Q: What does r2SCAN give for the O–Re complex (O(S)–Re(W)) in 2H-S₂W in #194 (remark: at or just beyond a band edge in HSE06)?
A: The transition level above valence band (0/-1) is 1.24 eV.

Q: What does r²SCAN with HSE06 band edges give for Mg substituting for Cu (Mg(Cu)) in Cu₂S₄SnZn in #121?
A: The transition level above valence band (+1/0) is 1.14 eV and the transition level below conduction band (+1/0) is 0.02 eV.